At the r²SCAN+rVV10 level, the band of the Si-O stretch of O bonded to Hf and Si (one mode per cell) at the reacting site before the step O-H* + (O)2Hf(NEtMe)2* → (O)3Hf(NEtMe)* + HNEtMe (earlier: Hf(NEtMe)4 binds at O-H and loses NEtMe as HNEtMe, then the grafted group loses NEtMe as HNEtMe to another O-H) on a-SiO₂ surface at a coverage of 4.1 OH/nm² (cell area 1.5 nm²) (remark: one small patch, and a learned potential made the glass) shows an average length of the bonds undergoing the stretching vibration of 1.611 Å, a Cartesian harmonic force constant k coupling the two atoms along their bond of 26.2 eV/Å² and a band composition (share of the assigned motion) of 75 %.